Simulation summary

| compound | space group | functional | electron effective mass [electron masses] |
|---|---|---|---|
| Cs2KI3 | P-3m1 | EV93 | 0.38 |